DFT results

CoPd5 in P-62m | DFT (PBEsol) | wavenumber of the lowest-lying optical phonon at the Brillouin zone centre (negative if imaginary): 104.5 1/cm
GaAl4N2P3 in I-4m2, +1.6% (001) biaxial strain, out-of-plane dimension fixed | TPSS (remark: doubtful: the gap is so narrow that the bands may be crossed or inverted) | computed min. direct gap: 0.045 eV
Nb2AlC in R-3m | WC | density of states within about 0.2 eV of the Fermi energy: 0.539 states/eV per atom | average Fermi velocity: 4.142 10⁵ m/s
AgAl4 in P-6m2 | DFT (PBEsol) | density of states within about 0.2 eV of the Fermi energy: 0.401 states/eV per atom
YLuBiO2 in I4mm | MACE-MPA-0 (machine-learned potential) (remark: without LO-TO splitting) | highest phonon wavenumber at q = 0 (without LO–TO splitting): 510 1/cm
YLuO2H2 in P-4m2 | DFT (PBEsol) | elastic stiffness coefficient c13: 81.21 GPa | elastic stiffness coefficient c33: 255.5 GPa | elastic stiffness coefficient c44: 76.48 GPa | Voigt-Reuss-Hill Poisson ratio ν_VRH: 0.257 | aggregate compressional wave velocity V_P: 5.878 km s⁻¹ | speed of sound (shear waves, polycrystal): 3.361 km s⁻¹
EuMn2P2 in P-3m1 | HSE06 hybrid DFT (remark: doubtful) | wavenumber of the lowest-lying optical phonon at the Brillouin zone centre (negative if imaginary): 96.80 1/cm
Cs2HgClBr3 in Immm | DFT (PBEsol) | ΔE_f: -1.41 eV per atom
LiRhSe2 in P-3m1 | HSEsol | computed band gap: 1.27 eV
Mg2Cd3S3Se2 in R3m, +1.5% biaxial strain in the (0001) plane | HSE03 | computed min. direct gap: 1.775 eV
lithium niobate-type MgTiO3 | HSE06 hybrid DFT | computed min. direct gap: 5.306 eV; vs experimental value: MgTiO3 (geikielite, R-3): band gap 3.7 eV
wurtzite BeO in P63mc, -2.25% uniaxial strain along [0001] | r2SCAN meta-GGA | computed band gap: 8.59 eV; vs experimental value: unstrained BeO (P63mc): band gap 10.6 eV
LaNi in P2_1/m | MACE-MPA-0 (machine-learned potential) | V/N: 23.1 A^3/atom
NiCu6Zn in P4/mmm | HSE06 hybrid DFT (remark: doubtful: it includes the strain energy of another functional's geometry) | ΔE_f: 0.00 eV per atom
Hg3Zn3Se3STe2 in Cm | TASK | computed band gap: 0.83 eV
CsClF6 in R-3m, uniaxial strain ε = -2% along [11-20] | DFT (PBEsol) (remark: doubtful: two programs disagree under PBEsol) | V/N: 18.2 A^3/atom